DFT results

Q: What does r2SCAN+rVV10 give for the (01-11) facet of LiScTe<sub>2</sub> in P-3m1, no. 164?
A: The surface energy is 0.56 J/m2.

Q: What does r2SCAN+rVV10 give for MgNb<sub>2</sub>RuSe<sub>6</sub> in P6<sub>3</sub>/mcm, no. 193?
A: The calculated band gap is 0.00 eV.

Q: What does DFT-r2SCAN give for MgZnBeO<sub>3</sub> in Cc, no. 9?
A: The net moment is 0.00 μB/atom.

Task: estimate the DFT-r2SCAN result for Zr<sub>5</sub>O<sub>3</sub> in C2/c, no. 15.
Answer: energy of formation -2.16 eV/atom

Task: estimate the DFT-r2SCAN result for the (301) facet of TaNb<sub>4</sub>Ni<sub>4</sub>P<sub>4</sub> in I4/m, no. 87 (NM calculation).
Answer: work function 4.30 eV

Q: What does r2SCAN+rVV10 give for AlGeBi in Pmm2, no. 25?
A: The energy of formation is 0.08 eV/atom.

Q: What does DFT-r2SCAN give for Cu<sub>2</sub>ThO<sub>4</sub> in I4<sub>1</sub>/a, no. 88?
A: The largest altermagnetic splitting is 0.29 eV, the mean altermagnetic splitting is 0.053 eV and the lead of the best altermagnetic order over the best other is 0.3 meV per magnetic atom.

Task: estimate the HSEsol result for LaLiSe₂ in R3̄m.
Answer: volume 25.1 Å³/atom

Q: What does DFT-r2SCAN give for TaWMn<sub>3</sub>Ge in P6<sub>3</sub>mc, no. 186?
A: The shear modulus is 125 GPa and the Young's modulus is 313 GPa.

Task: estimate the DFT-r2SCAN result for Sr3Ca2O5 in C2/m.
Answer: energy above competing phases 31 meV/atom

Q: What does DFT-r2SCAN give for MnNiCu<sub>2</sub>Al<sub>2</sub> in P4/mmm, no. 123?
A: The lead of parallel spins over the best other order is -15 meV per magnetic atom.

Q: What does DFT-r2SCAN give for the (101) facet of Mn<sub>2</sub>Be in I4/mcm, no. 140?
A: The work function is 4.15 eV.